Task: estimate the r2SCAN+SOC result for the (11-20) surface plane of Ti$_{2}$GaC (titanium gallium carbide) in R-3m (7.6 Å thin film).
Answer: γ$_{surf}$ 2.55 J m-2

Task: estimate the HSE06 result for a substitutional Pd impurity at the Ru site (site 1 of 5) in intermetallic Ru$_{4}$Ir in P-6m2 (dopant: Pd, 12.5%).
Answer: N(E) within ~0.4 eV of E$_{F}$ 0.663 states/eV per atom

Task: estimate the HSE06 result for the (11-20) surface plane of NaBeSb (sodium beryllium antimonide) in P6$_{3}$/mmc (8.3 Å thin film).
Answer: calculated lowest direct bandgap 1.860 eV

Q: What does r2SCAN give for Bi substituting for Se in CuGa2AsSe2 in I-4m2 (1 in 10)?
A: The ΔE$_{sub}$ is 1.94 eV.

Q: What does GAM give for the (100) intermetallic AgCu$_{2}$Al surface in Pmmn (12.9 Å thin film)?
A: The work function is 4.61 eV.

Task: estimate the TM result for a neutral Ga interstitial in intermetallic SrAuZn$_{2}$Ga in I4mm (vs. pure elements, 25 atoms/cell) (remark: doubtful: it includes the strain energy of another functional's geometry).
Answer: formation energy 0.98 eV

Task: estimate the r2SCAN result for the (11-20) surface plane of Pd$_{2}$AuSi$_{4}$ (palladium gold silicide) in R-3m (9.7 Å thin film).
Answer: γ$_{surf}$ 0.88 J m-2

Q: What does vdW-DF2 give for a substitutional Li impurity at the Au site in intermetallic Zr$_{3}$Au$_{2}$Al in Fd-3m (1 out of 8) (remark: doubtful)?
A: The net spin magnetic moment per cell is 0.458 μ_B and the largest single-site spin moment (m$_{max}$) is 0.053 μ_B.

Q: What does rVV10 give for 1T-vanadium(IV) sulfide?
A: The mean atomic volume is 17.7 Å³ per atom.

Task: estimate the r2SCAN result for a substitutional Ga impurity at the Sc site in AlB2-type scandium diboride (dopant: Ga, 12.5%).
Answer: cell length a 3.121 Å, c-axis length 3.521 Å, mean distance between the dopant and its 12 nearest neighbours 2.536 Å and volume change per atom -1.461 %

Task: estimate the HSE06 result for a neutral vacant Ca site in intermetallic CaCu$_{4}$In in F-43m (vs. pure elements, 24 atoms/cell) (remark: doubtful: it includes the strain energy of another functional's geometry).
Answer: formation energy 2.07 eV

Task: estimate the PBEsol result for the (001) surface plane of La$_{5}$RuTe$_{4}$ (lanthanum ruthenium telluride) in I4/m (6.4 Å thin film).
Answer: N(E) within ~0.2 eV of E$_{F}$ 1.063 states/eV per atom

Q: What does AM05 give for a substitutional Pt impurity at the Au site in La$_{2}$AuGe (lanthanum gold germanide) in P4/mmm (1 out of 8) (remark: doubtful: it includes the strain energy of another functional's geometry)?
A: The ΔE$_{sub}$ is -0.40 eV.

Task: estimate the HSEsol result for ZrAgZn2 in Cmcm.
Answer: calculated band gap 0.00 eV

Q: What does SevenNet-0 (machine-learned potential) give for a substitutional Co impurity at the Fe site in KFeAs (potassium iron arsenide) in P4/nmm (1 out of 8)?
A: The ΔE$_{sub}$ is -0.56 eV.

Task: estimate the MS-PBEl result for Bi substituting for Se (site 3 of 4) in Ta3RuSe8 in Cm (1 in 16) (remark: doubtful: the cells may differ in a second way, such as a distortion that only some of them made, so their differences needn't come from the stated change).
Answer: N(E) within ~0.4 eV of E$_{F}$ 0.366 states/eV per atom